Computed values

formula & symmetry & experimental value & theory & result \\
\hline
TlIF4 & P4/m & - & vdW-DF-cx & mass per unit volume 4.98 g/cm^3; decomposition energy ΔE$_d$ (compound minus competing phases) 33 meV/atom \\
ZrSrF$_6$ & #166 & - & r2SCAN meta-GGA & mass per unit volume 4.29 g/cm^3; cohesive energy per atom 5.67 eV/atom \\
WLaN$_3$ & #33 & - & r²SCAN+rVV10 & mass per unit volume 9.44 g/cm^3; decomposition energy ΔE$_d$ (compound minus competing phases) 6 meV/atom; cohesive energy per atom 6.69 eV/atom \\
Cu$_5$Ca & #191 & - & r2SCAN meta-GGA & mass per unit volume 6.73 g/cm^3; decomposition energy ΔE$_d$ (compound minus competing phases) -30 meV/atom; cohesive energy per atom 3.71 eV/atom; electronic DOS g(E$_F$) 0.38 per eV per atom \\
ZnCaSi & #187 & - & r2SCAN meta-GGA & mass per unit volume 3.48 g/cm^3; decomposition energy ΔE$_d$ (compound minus competing phases) 15 meV/atom; cohesive energy per atom 3.26 eV/atom; electronic DOS g(E$_F$) 0.29 per eV per atom \\
CaLa2TiO6 & P21/c & - & r2SCAN meta-GGA & mass per unit volume 5.65 g/cm^3; decomposition energy ΔE$_d$ (compound minus competing phases) 6 meV/atom; cohesive energy per atom 6.75 eV/atom \\
Nb$_2$KS$_4$ & #25 & - & r2SCAN meta-GGA & mass per unit volume 3.68 g/cm^3; decomposition energy ΔE$_d$ (compound minus competing phases) -58 meV/atom; cohesive energy per atom 5.10 eV/atom; electronic DOS g(E$_F$) 0.38 per eV per atom \\
B2 C1 Rh2 Sm1 & P4/mmm & - & r2SCAN meta-GGA & mass per unit volume 8.59 g/cm^3; electronic DOS g(E$_F$) 0.322 per eV per atom \\
rock-salt YS & Fm-3m & density = 4.92 g/cm³ (cubic) & r2SCAN meta-GGA & mass per unit volume 4.76 g/cm^3; cohesive energy per atom 5.80 eV/atom; electronic DOS g(E$_F$) 0.448 per eV per atom \\
CeHfN2 & R-3m & - & HSE06 hybrid DFT & mass per unit volume 10.40 g/cm^3 \\
In1 Se16 Sm7 Tl8 & C2/m & - & r²SCAN+rVV10 & mass per unit volume 7.17 g/cm^3; decomposition energy ΔE$_d$ (compound minus competing phases) 16 meV/atom \\
Sr3PO4N & Fmm2 & - & r2SCAN meta-GGA & mass per unit volume 4.81 g/cm^3; decomposition energy ΔE$_d$ (compound minus competing phases) 26 meV/atom; cohesive energy per atom 5.46 eV/atom \\